First-principles data

1. GeBi₂SeTe₃ [R3m, #160], +3.6% (112̄0) biaxial strain: GFN1-xTB (tight binding) lowest zone-center optical phonon frequency (negative if imaginary) 25.05 cm⁻¹